compound & symmetry & theory & cohesive energy from auxiliary-field quantum Monte Carlo [eV atom⁻¹] & fraction of the cohesive energy due to electron correlation [%] \\
\hline
cubic RbNa2P & Fm-3m, no. 225 & AFQMC on cohesion (with the RPA's size correction) & 1.98 & 57.8 \\